Computed values

At the PBEsol level, ordered In0.5Ga0.5BSb2 (space group No. 38) shows a lowest zone-center optical phonon frequency (negative if imaginary) of 16.73 cm^-1.

According to PET-MAD-S 1.6 (machine-learned potential), CuAuAg4 (space group No. 12) has a lowest zone-center optical phonon frequency (negative if imaginary) of 65.86 cm^-1.

At the SOGGA level, Ruddlesden-Popper Ba2ZrO4 (at p = 6 GPa) shows a lowest zone-center optical phonon frequency (negative if imaginary) of 92.49 cm^-1, an average high-frequency dielectric constant of 4.658, a polarization-averaged long-wavelength refractive index of 2.158 and an optical anisotropy Δn (ne − no) of 0.047.

According to r2SCAN, ScMnNiPt (space group No. 216) (in the ScMnRhPt lattice) has a lowest zone-center optical phonon frequency (negative if imaginary) of 106.1 cm^-1.

According to LDA, In4PAs2Sb (space group P-42m) has a lowest zone-center optical phonon frequency (negative if imaginary) of 47.60 cm^-1.

According to HSE06, Rb2KTlI4 (space group No. 10) has a lowest zone-center optical phonon frequency (negative if imaginary) of 24.28 cm^-1.

At the optB86b-vdW level, L12 PtPd3 (under biaxial strain of -3% in the (001) plane, other dimensions fixed) shows a lowest zone-center optical phonon frequency (negative if imaginary) of 148.8 cm^-1.

At the PET-OMat-S (machine-learned potential) level, WPt3Zn2 (space group P4/mmm) shows a lowest zone-center optical phonon frequency (negative if imaginary) of 47.23 cm^-1.